1. pristine tungsten (110) substrate, Cl atom (bonded to 3 W of the surface; one of 3 alike) of reacted WOCl4 (split into ClOW (on W) and 3 × Cl (on W)), coverage 0.88 per nm²: r²SCAN+rVV10 (remark: other products may be lower) length of the shortest bond from chlorine to surface tungsten 2.49 Å, Cl-W bond length to surface (max) 2.59 Å, perpendicular height above the outermost heavy atom of the adsorbate-free substrate 1.9 Å